Simulation summary

| compound | system | method | remark | result |
|---|---|---|---|---|
| pair of neutral Al and Hf atoms in vacuum | ΔE = E_pair − ΣE_atom, lowest electronic state identified | scalar-relativistic PBE0 | not checked against measurements | interaction energy (0.25 Å apart) 8872.2 eV; interaction energy (0.3 Å apart) 5619.6 eV; interaction energy (0.35 Å apart) 3737.3 eV; interaction energy (0.4 Å apart) 2592.9 eV; interaction energy (0.45 Å apart) 1851.8 eV; interaction energy (0.5 Å apart) 1343.2 eV |
| pair of neutral Kr and Rh atoms in vacuum | ΔE = E_pair − ΣE_atom, lowest electronic state identified | scalar-relativistic PBE0 | not checked against measurements | interaction energy (1.3 Å apart) 48.07 eV; interaction energy (1.4 Å apart) 31.10 eV; interaction energy (1.5 Å apart) 20.14 eV; interaction energy (1.6 Å apart) 13.00 eV; interaction energy (1.8 Å apart) 5.080 eV; interaction energy (2 Å apart) 1.740 eV |
| pair of neutral V and Tc atoms in vacuum | ΔE = E_pair − ΣE_atom, lowest electronic state identified | scalar-relativistic CCSD(T) | not checked against measurements | interaction energy (0.3 Å apart) 6742.8 eV; interaction energy (0.35 Å apart) 4498.9 eV; interaction energy (0.4 Å apart) 3131.4 eV; interaction energy (0.45 Å apart) 2250.1 eV; interaction energy (0.5 Å apart) 1651.5 eV; interaction energy (0.6 Å apart) 937.0 eV |
| pair of neutral B and Sb atoms in vacuum | ΔE = E_pair − ΣE_atom, lowest electronic state identified | scalar-relativistic CCSD(T) | not checked against measurements | interaction energy (0.9 Å apart) 74.22 eV; interaction energy (1 Å apart) 47.94 eV; interaction energy (1.1 Å apart) 31.07 eV; interaction energy (1.2 Å apart) 19.73 eV; interaction energy (1.3 Å apart) 11.93 eV; interaction energy (1.4 Å apart) 6.575 eV |
| pair of neutral P and Nb atoms in vacuum | ΔE = E_pair − ΣE_atom, lowest electronic state identified | scalar-relativistic MP2 | not checked against measurements | interaction energy (0.25 Å apart) 6855.8 eV; interaction energy (0.3 Å apart) 4479.8 eV; interaction energy (0.35 Å apart) 3102.4 eV; interaction energy (0.4 Å apart) 2238.3 eV; interaction energy (0.45 Å apart) 1613.1 eV; interaction energy (0.5 Å apart) 1171.7 eV |
| an isolated pair of neutral Mg and Xe atoms | lowest electronic state found, relative to the separate atoms | scalar-relativistic MP2 | not checked against measurements | interaction energy (0.2 Å apart) 11287.4 eV; interaction energy (0.25 Å apart) 6969.5 eV; interaction energy (0.3 Å apart) 4646.9 eV; interaction energy (0.35 Å apart) 3234.5 eV; interaction energy (0.4 Å apart) 2290.4 eV; interaction energy (0.45 Å apart) 1661.3 eV |
| pair of neutral K and Zn atoms in vacuum | ΔE = E_pair − ΣE_atom, lowest electronic state identified | scalar-relativistic Hartree-Fock | not checked against measurements | interaction energy (0.2 Å apart) 10645.9 eV; interaction energy (0.25 Å apart) 6533.3 eV; interaction energy (0.3 Å apart) 4201.8 eV; interaction energy (0.35 Å apart) 2842.8 eV; interaction energy (0.4 Å apart) 2016.2 eV; interaction energy (0.45 Å apart) 1481.2 eV |
| an isolated pair of neutral Br and Sn atoms | lowest electronic state found, relative to the separate atoms | scalar-relativistic ωB97M-V | not checked against measurements | interaction energy (0.7 Å apart) 871.9 eV; interaction energy (0.8 Å apart) 532.7 eV; interaction energy (0.9 Å apart) 326.3 eV; interaction energy (1 Å apart) 204.7 eV; interaction energy (1.1 Å apart) 132.1 eV; interaction energy (1.2 Å apart) 87.07 eV |
| pair of neutral O and K atoms in vacuum | ΔE = E_pair − ΣE_atom, lowest electronic state identified | scalar-relativistic Hartree-Fock | not checked against measurements | interaction energy (1.4 Å apart) 6.335 eV; interaction energy (1.5 Å apart) 4.142 eV; interaction energy (1.6 Å apart) 2.383 eV; interaction energy (1.8 Å apart) 0.176 eV |
| an isolated pair of neutral Li and Pt atoms | lowest electronic state found, relative to the separate atoms | scalar-relativistic ωB97M-V | not checked against measurements | interaction energy (0.4 Å apart) 728.9 eV; interaction energy (0.45 Å apart) 521.1 eV; interaction energy (0.5 Å apart) 379.6 eV; interaction energy (0.6 Å apart) 211.9 eV |
| pair of neutral Si and Ir atoms in vacuum | ΔE = E_pair − ΣE_atom, lowest electronic state identified | scalar-relativistic LDA | not checked against measurements | interaction energy (0.6 Å apart) 839.5 eV; interaction energy (0.7 Å apart) 493.6 eV; interaction energy (0.8 Å apart) 300.8 eV |
| an isolated pair of neutral Pd and Ta atoms | lowest electronic state found, relative to the separate atoms | scalar-relativistic PBE0 | not checked against measurements | interaction energy (0.9 Å apart) 383.4 eV; interaction energy (1 Å apart) 230.1 eV |
| pair of neutral Ti and Tc atoms in vacuum | ΔE = E_pair − ΣE_atom, lowest electronic state identified | scalar-relativistic LDA | not checked against measurements | interaction energy (1.2 Å apart) 26.43 eV; interaction energy (1.3 Å apart) 11.10 eV; interaction energy (1.4 Å apart) 1.975 eV; interaction energy (1.5 Å apart) -3.141 eV; interaction energy (1.6 Å apart) -5.715 eV; interaction energy (1.8 Å apart) -6.873 eV |
| pair of neutral Ti and Ir atoms in vacuum | ΔE = E_pair − ΣE_atom, lowest electronic state identified | scalar-relativistic CCSD(T) | not checked against measurements | interaction energy (0.9 Å apart) 224.3 eV |
| an isolated pair of neutral Li and Zr atoms | lowest electronic state found, relative to the separate atoms | scalar-relativistic PBE0 | not checked against measurements | interaction energy (0.1 Å apart) 8292.0 eV; interaction energy (0.125 Å apart) 5735.2 eV; interaction energy (0.15 Å apart) 4149.2 eV; interaction energy (0.2 Å apart) 2405.8 eV; interaction energy (0.25 Å apart) 1553.2 eV; interaction energy (0.3 Å apart) 1075.6 eV |
| pair of neutral N and Fe atoms in vacuum | ΔE = E_pair − ΣE_atom, lowest electronic state identified | scalar-relativistic MP2 | not checked against measurements; far from CCSD(T), as second order isn't enough | interaction energy (1 Å apart) 12.89 eV; interaction energy (1.1 Å apart) 4.705 eV; interaction energy (1.2 Å apart) -0.107 eV; interaction energy (1.3 Å apart) -2.802 eV; interaction energy (1.4 Å apart) -3.472 eV |
| an isolated pair of neutral Sr and Y atoms | lowest electronic state found, relative to the separate atoms | scalar-relativistic r2SCAN | not checked against measurements | interaction energy (0.7 Å apart) 738.7 eV; interaction energy (0.8 Å apart) 469.6 eV; interaction energy (0.9 Å apart) 308.5 eV; interaction energy (1 Å apart) 206.3 eV; interaction energy (1.1 Å apart) 139.9 eV; interaction energy (1.2 Å apart) 95.45 eV |
| pair of neutral Cr and Sn atoms in vacuum | ΔE = E_pair − ΣE_atom, lowest electronic state identified | scalar-relativistic r2SCAN | not checked against measurements | interaction energy (0.3 Å apart) 7751.3 eV; interaction energy (0.35 Å apart) 5222.5 eV; interaction energy (0.4 Å apart) 3653.3 eV; interaction energy (0.45 Å apart) 2644.0 eV; interaction energy (0.5 Å apart) 1954.2 eV; interaction energy (0.6 Å apart) 1059.7 eV |
| an isolated pair of neutral Li and Al atoms | lowest electronic state found, relative to the separate atoms | scalar-relativistic Hartree-Fock | not checked against measurements | interaction energy (0.05 Å apart) 8104.9 eV; interaction energy (0.07 Å apart) 5204.9 eV; interaction energy (0.1 Å apart) 3128.0 eV; interaction energy (0.125 Å apart) 2207.8 eV; interaction energy (0.15 Å apart) 1627.9 eV; interaction energy (0.2 Å apart) 973.7 eV |
| an isolated pair of neutral Fe and W atoms | lowest electronic state found, relative to the separate atoms | scalar-relativistic ωB97M-V | not checked against measurements; lacks spin-orbit coupling, which matters here | interaction energy (1.6 Å apart) 3.249 eV; interaction energy (1.8 Å apart) 0.318 eV; interaction energy (2 Å apart) -0.751 eV |
| an isolated pair of neutral Ga and Ba atoms | lowest electronic state found, relative to the separate atoms | scalar-relativistic r2SCAN | not checked against measurements | interaction energy (2.2 Å apart) 1.288 eV; interaction energy (2.4 Å apart) -0.211 eV; interaction energy (2.6 Å apart) -1.003 eV |
| pair of neutral Cu and Br atoms in vacuum | ΔE = E_pair − ΣE_atom, lowest electronic state identified | scalar-relativistic ωB97M-V | not checked against measurements | interaction energy (0.25 Å apart) 10331.7 eV; interaction energy (0.3 Å apart) 6815.8 eV; interaction energy (0.35 Å apart) 4495.4 eV; interaction energy (0.4 Å apart) 3090.1 eV; interaction energy (0.45 Å apart) 2215.1 eV; interaction energy (0.5 Å apart) 1618.7 eV |
| pair of neutral Al and Pd atoms in vacuum | ΔE = E_pair − ΣE_atom, lowest electronic state identified | scalar-relativistic MP2 | not checked against measurements | interaction energy (1.8 Å apart) -1.481 eV; interaction energy (2 Å apart) -2.834 eV |
| pair of neutral C and V atoms in vacuum | ΔE = E_pair − ΣE_atom, lowest electronic state identified | scalar-relativistic Hartree-Fock | not checked against measurements | interaction energy (0.8 Å apart) 59.71 eV; interaction energy (0.9 Å apart) 33.63 eV; interaction energy (1 Å apart) 19.52 eV; interaction energy (1.1 Å apart) 11.23 eV; interaction energy (1.2 Å apart) 6.595 eV; interaction energy (1.3 Å apart) 4.035 eV |
| pair of neutral Mn and Zn atoms in vacuum | ΔE = E_pair − ΣE_atom, lowest electronic state identified | scalar-relativistic CCSD(T) | not checked against measurements | interaction energy (0.6 Å apart) 635.8 eV; interaction energy (0.7 Å apart) 366.5 eV; interaction energy (0.8 Å apart) 224.7 eV; interaction energy (0.9 Å apart) 142.0 eV; interaction energy (1 Å apart) 90.61 eV; interaction energy (1.1 Å apart) 59.05 eV |
| pair of neutral Ne and Cu atoms in vacuum | ΔE = E_pair − ΣE_atom, lowest electronic state identified | scalar-relativistic PBE0 | not checked against measurements | interaction energy (0.15 Å apart) 9818.8 eV; interaction energy (0.2 Å apart) 5584.4 eV; interaction energy (0.25 Å apart) 3525.3 eV; interaction energy (0.3 Å apart) 2370.0 eV; interaction energy (0.35 Å apart) 1591.2 eV; interaction energy (0.4 Å apart) 1092.8 eV |
| pair of neutral Rh and Pd atoms in vacuum | ΔE = E_pair − ΣE_atom, lowest electronic state identified | scalar-relativistic MP2 | not checked against measurements | interaction energy (1.1 Å apart) 124.7 eV; interaction energy (1.2 Å apart) 78.43 eV; interaction energy (1.3 Å apart) 48.60 eV; interaction energy (1.4 Å apart) 29.36 eV; interaction energy (1.6 Å apart) 9.437 eV |
| pair of neutral Be and Tl atoms in vacuum | ΔE = E_pair − ΣE_atom, lowest electronic state identified | scalar-relativistic Hartree-Fock | not checked against measurements | interaction energy (0.45 Å apart) 741.7 eV; interaction energy (0.5 Å apart) 551.3 eV; interaction energy (0.6 Å apart) 325.3 eV |
| pair of neutral Ne and Co atoms in vacuum | ΔE = E_pair − ΣE_atom, lowest electronic state identified | scalar-relativistic Hartree-Fock | not checked against measurements | interaction energy (0.15 Å apart) 9280.0 eV; interaction energy (0.2 Å apart) 5266.0 eV; interaction energy (0.25 Å apart) 3295.9 eV; interaction energy (0.3 Å apart) 2224.2 eV; interaction energy (0.35 Å apart) 1527.7 eV; interaction energy (0.4 Å apart) 1045.5 eV |
| pair of neutral Be and K atoms in vacuum | ΔE = E_pair − ΣE_atom, lowest electronic state identified | scalar-relativistic MP2 | not checked against measurements | interaction energy (1.3 Å apart) 11.05 eV; interaction energy (1.4 Å apart) 8.398 eV; interaction energy (1.5 Å apart) 6.656 eV; interaction energy (1.6 Å apart) 5.404 eV; interaction energy (1.8 Å apart) 3.584 eV; interaction energy (2 Å apart) 2.355 eV |
| pair of neutral Xe and Hf atoms in vacuum | ΔE = E_pair − ΣE_atom, lowest electronic state identified | scalar-relativistic MP2 | not checked against measurements | interaction energy (0.4 Å apart) 8388.9 eV; interaction energy (0.45 Å apart) 5785.4 eV; interaction energy (0.8 Å apart) 764.7 eV; interaction energy (0.9 Å apart) 476.6 eV; interaction energy (1 Å apart) 309.3 eV; interaction energy (1.1 Å apart) 205.3 eV |
| pair of neutral C and As atoms in vacuum | ΔE = E_pair − ΣE_atom, lowest electronic state identified | scalar-relativistic ωB97M-V | not checked against measurements | interaction energy (0.9 Å apart) 52.75 eV; interaction energy (1 Å apart) 30.66 eV; interaction energy (1.1 Å apart) 16.20 eV; interaction energy (1.2 Å apart) 7.011 eV; interaction energy (1.3 Å apart) 1.414 eV; interaction energy (1.4 Å apart) -1.788 eV |